Simulation summary

rev-vdW-DF2//r²SCAN+rVV10 run on SiH2I2/Si(111):Cl, with each top-layer Si bonded to a single Cl, molecular adsorption, coverage 0.87 nm⁻² (remark: not checked against measurements) finished: Ead (negative values indicate attraction to the surface) = -0.31 eV
rev-vdW-DF2 run on RuF5 adsorbed on Al-terminated RuAl(100) precovered with 14.9 H per nm², lateral cell area: 1.07 nm² (remark: this method missed its lab check on clean surfaces; the layer rearranges into a higher form than its reference, and a lower one may exist) finished: adsorption energy, with more negative values meaning stronger binding = -9.24 eV
rev-vdW-DF2 run on adsorbed NO on Rh(111) with preadsorbed CH2CHCH2 at 3.0 per nm², lateral cell area: 1.01 nm² (remark: this method missed its lab check on clean surfaces) finished: adsorption energy, with more negative values meaning stronger binding = -2.76 eV, change in adsorption energy relative to the clean surface (positive = weaker binding) = -0.08 eV
r²SCAN+rVV10//rev-vdW-DF2 run on Ni(CH2CHCH2)2 on Al/Ni-terminated NiAl(110) with 12.8 preadsorbed Al atoms/nm², lateral cell area: 0.94 nm² (remark: the same calculation in rev-vdW-DF2 missed its lab check on clean surfaces; the surface itself rearranges) finished: adsorption energy, with more negative values meaning stronger binding = -2.05 eV
optB88-vdW//rev-vdW-DF2 run on SiH3CH3 adsorbed on Si-terminated NbSi2(10-12) precovered with 5.2 I per nm², lateral cell area: 1.53 nm² (remark: the same calculation in rev-vdW-DF2 missed its lab check on clean surfaces; the surface itself rearranges; an adsorbed state may be short-lived) finished: adsorption energy, with more negative values meaning stronger binding = -0.52 eV
RPBE-D3//r²SCAN+rVV10 run on SiHCl3 on the unpassivated (111) face of bixbyite-phase In2O3, molecular adsorption, coverage 0.56 nm⁻² (remark: not checked against measurements; at best metastable, as a reacted form is lower in r2SCAN+rVV10) finished: Ead (negative values indicate attraction to the surface) = -0.82 eV
optB88-vdW//rev-vdW-DF2 run on O-precovered Mo(110) (10.7 O per nm²) with adsorbed MoBr4, lateral cell area: 1.12 nm² (remark: the same calculation in rev-vdW-DF2 missed its lab check on clean surfaces; a bond is so stretched that an adsorbate may be little more than its pieces; the layer rearranges into a higher form than its reference, and a lower one may exist; it may split as it lands; the layer has a lower arrangement that the search missed) finished: adsorption energy, with more negative values meaning stronger binding = -2.92 eV
RPBE//rev-vdW-DF2 run on CH3C(O)CHCCH2 adsorbed on Si-terminated PtSi(011) (axes b < a < c) with 15.8 Si per nm² adsorbed beforehand, lateral cell area: 1.58 nm² (remark: the same calculation in rev-vdW-DF2 missed its lab check on clean surfaces; the surface itself rearranges; the search may have missed a lower arrangement of the layer) finished: adsorption energy, with more negative values meaning stronger binding = -1.81 eV, change in adsorption energy relative to the clean surface (positive = weaker binding) = 0.46 eV
optB88-vdW//rev-vdW-DF2 run on AlH2(iPr-amd) adsorbed on Al-terminated Ni2Al3(10-11), iPr-amd: N,N'-diisopropylacetamidinate (remark: the same calculation in rev-vdW-DF2 missed its lab check) finished: adsorption energy, with more negative values meaning stronger binding = -2.27 eV, formation energy referenced to solid Al and gas-phase CH4, NH3 and H2 = 3.67 eV
rev-vdW-DF2 run on Ru(CH3)Cp(CO)2 adsorbed on Ru(0001) precovered with 7.5 CO per nm², lateral cell area: 1.59 nm² (remark: this method missed its lab check on clean surfaces) finished: adsorption energy, with more negative values meaning stronger binding = -2.54 eV
HSE06-D3//r²SCAN+rVV10 run on B2H6 on suspended monolayer hexagonal BN, molecular adsorption, coverage 0.74 nm⁻² (remark: not checked against measurements) finished: Ead (negative values indicate attraction to the surface) = -0.25 eV
r²SCAN+rVV10 run on SiMe3(NMe2) adsorbed on GaAs(100)-(2×2), ending in As dimers with one H each, coverage 0.78 per nm², intact (remark: not checked against measurements; at best metastable, as a reacted form is lower in r2SCAN+rVV10) finished: Ead (negative values indicate attraction to the surface) = -0.64 eV
rev-vdW-DF2 run on Cu(iPr-amd) adsorbed on Al/Cu-terminated θ-CuAl2(101), iPr-amd: N,N'-diisopropylacetamidinate (remark: this method missed its lab check) finished: adsorption energy, with more negative values meaning stronger binding = -4.47 eV, formation energy referenced to solid Cu and gas-phase CH4, NH3 and H2 = 5.11 eV
HSE06-D3//r²SCAN+rVV10 run on SiMe3Cl adsorbed on bare tetragonal SrTiO3(001), SrO-ended, molecular adsorption, coverage 0.83 nm⁻² (remark: not checked against measurements; the real surface's reconstruction is left out; at best metastable, as a reacted form is lower in r2SCAN+rVV10) finished: Ead (negative values indicate attraction to the surface) = -0.90 eV
ωB97M-V//r²SCAN+rVV10 run on AlEt3 adsorbed on chlorinated monoclinic HfO2(-111), with 2.3 terminal Cl and 6.9 bridging Cl per nm², molecular adsorption, coverage 0.76 nm⁻² (remark: not checked against measurements; counts from the monomer, though the vapour can be largely dimers) finished: Ead (negative values indicate attraction to the surface) = -0.91 eV
RPBE//rev-vdW-DF2 run on Pt(111) with adsorbed CH3NCH2 (remark: the same calculation in rev-vdW-DF2 missed its lab check) finished: adsorption energy, with more negative values meaning stronger binding = -0.46 eV, energy of formation from CH4(g), NH3(g) and H2(g) = 2.86 eV
RPBE-D3//r²SCAN+rVV10 run on W(CO)6 adsorbed on single-layer WSe2 without a substrate, molecular adsorption, coverage 0.66 nm⁻² (remark: not checked against measurements) finished: Ead (negative values indicate attraction to the surface) = -0.46 eV
RPBE-D3//r²SCAN+rVV10 run on InMe3 adsorbed on α-cristobalite SiO2(101) with 4.9 Cl per nm², molecular adsorption, coverage 0.61 nm⁻² (remark: not checked against measurements) finished: Ead (negative values indicate attraction to the surface) = -0.44 eV
r²SCAN+rVV10//rev-vdW-DF2 run on Si3H8 adsorbed on Co/Si-terminated CoSi(100) precovered with 13.7 Si per nm², 1.17 nm² cell (remark: the same calculation in rev-vdW-DF2 missed its lab check on clean surfaces; the slab's lower magnetic state isn't used) finished: adsorption energy, with more negative values meaning stronger binding = -0.56 eV
RPBE//rev-vdW-DF2 run on SiH2I2 adsorbed on Si-terminated NiSi2(111) precovered with 8.7 Cl per nm², 1.15 nm² cell (remark: the same calculation in rev-vdW-DF2 missed its lab check on clean surfaces; the surface itself rearranges) finished: adsorption energy, with more negative values meaning stronger binding = 0.20 eV, change in adsorption energy relative to the clean surface (positive = weaker binding) = -0.06 eV
optB88-vdW//rev-vdW-DF2 run on HBr adsorbed on Si-terminated HfSi(210) (axes b < c < a) (remark: the same calculation in rev-vdW-DF2 missed its lab check) finished: adsorption energy, with more negative values meaning stronger binding = -0.62 eV
rev-vdW-DF2 run on H2 adsorbed on Ir(111) precovered with 7.8 CO per nm², 1.03 nm² cell (remark: this method missed its lab check on clean surfaces) finished: adsorption energy, with more negative values meaning stronger binding = -0.05 eV, change in adsorption energy relative to the clean surface (positive = weaker binding) = -0.01 eV
RPBE//rev-vdW-DF2 run on SiCl3OC(CH3)(CHC(CH3)(O)) adsorbed on Sc/Si-terminated ScSi(010) (axes c < a < b) (remark: the same calculation in rev-vdW-DF2 missed its lab check; a lower, chelated state may have been missed) finished: adsorption energy, with more negative values meaning stronger binding = -1.55 eV, formation energy referenced to gas-phase CH4, H2O, SiH4, HCl and H2 = 2.50 eV
RPBE//rev-vdW-DF2 run on SiCl4 adsorbed on Si-terminated C54-TiSi2(111) precovered with 3.3 (Cp) per nm², lateral cell area: 1.82 nm² (remark: the same calculation in rev-vdW-DF2 missed its lab check on clean surfaces) finished: adsorption energy, with more negative values meaning stronger binding = 0.35 eV
rev-vdW-DF2//r²SCAN+rVV10 run on EtOH adsorbed on AlN(10-10), with one OH on each top Al and one H on each top N, molecular adsorption, coverage 1.08 nm⁻² (remark: not checked against measurements; the surface is metastable, as it has a lower form) finished: Ead (negative values indicate attraction to the surface) = -0.65 eV
rev-vdW-DF2 run on AlBrCl2 at Al-terminated ZrAl3(110) (D0₂₃ phase) (remark: this method missed its lab check) finished: adsorption energy, with more negative values meaning stronger binding = -2.26 eV, formation energy referenced to solid Al and gas-phase HBr, HCl and H2 = -5.26 eV
ωB97M-V//r²SCAN+rVV10 run on SiH(NMe2)3 adsorbed on bare InP(110), molecular adsorption, coverage 0.68 nm⁻² (remark: the same calculation in r2SCAN+rVV10 missed its lab check) finished: Ead (negative values indicate attraction to the surface) = -1.29 eV
RPBE-D3//r²SCAN+rVV10 run on Si2H6 on anatase TiO2(101) after fluorination to 5.2 terminal and 5.2 bridging F per nm², molecular adsorption, coverage 0.86 nm⁻² (remark: not checked against measurements; at best metastable, as a reacted form is lower in r2SCAN+rVV10) finished: Ead (negative values indicate attraction to the surface) = -0.31 eV
rev-vdW-DF2 run on Rh(CH2CHCH2)(CO)2 adsorbate on the RhAl(110) slab with mixed Al–Rh termination and a pre-existing adlayer of 2.0 CH3CH(CH2)CH3 units per nm², lateral cell area: 1.01 nm² (remark: this method missed its lab check on clean surfaces; the layer rearranges into a higher form than its reference, and a lower one may exist) finished: adsorption energy, with more negative values meaning stronger binding = -3.08 eV, change in adsorption energy relative to the clean surface (positive = weaker binding) = -0.12 eV
rev-vdW-DF2 run on adsorbed I on Rh-precovered (20.2 nm⁻²) Si-terminated RhSi(011) of MnP type (cell axes ordered b < a < c), lateral cell area: 1.58 nm² (remark: this method missed its lab check on clean surfaces) finished: adsorption energy, with more negative values meaning stronger binding = -3.65 eV, change in adsorption energy relative to the clean surface (positive = weaker binding) = -1.08 eV
r²SCAN+rVV10 run on MoCl5 adsorbed on single-layer WS2 without a substrate, molecular adsorption, coverage 0.72 nm⁻² (remark: not checked against measurements; the gap nearly closes, so it's sensitive to the cell and method) finished: Ead (negative values indicate attraction to the surface) = -0.50 eV
RPBE-D3//r²SCAN+rVV10 run on N2 adsorbed on hydroxylated wurtzite ZnO(0001), with 5.6 bridging OH per nm², coverage 0.92 per nm², intact (remark: not checked against measurements; the slab has an unscreened polarization field) finished: Ead (negative values indicate attraction to the surface) = -0.17 eV